Computed values

Formula; System; Functional; Remark; Quadrupole coupling C_Q of ¹⁷O [MHz]
amorphous InGaZnO4 of low density (5.24 g/cm³); "O atom (bonded to 1 In and 3 Zn; to 3 Zn without the defect; 3.25 Å from the defect) at interstitial H (charge -1; as a hydroxyl; nearest metals Zn at 2.5 Å, Ga at 2.5 Å, In at 2.6 Å, In at 2.7 Å and Zn at 3.0 Å)"; LAK on r2SCAN geometries; "such values missed their lab check; a learned potential made the glass; metals trap two of the electrons, and in HSE06 such forms are almost never as stable as charge +1; includes a lasting rearrangement of the glass"; 2.57